Calculated properties

InGaZnO4 in the amorphous phase, Ga atom (bonded to 4 O; 3.43 Å from the defect) at an O vacancy (charge 0; the missing O was bonded to 1 In, 1 Ga and 2 Zn; nearest metals Ga at 1.7 Å, Zn at 1.8 Å, Zn at 2.3 Å, In at 2.4 Å and Zn at 3.2 Å) by LAK on r2SCAN geometries (remark: such values missed their lab check; a learned potential made the glass) → quadrupole coupling C_Q of ⁷¹Ga 7.3 MHz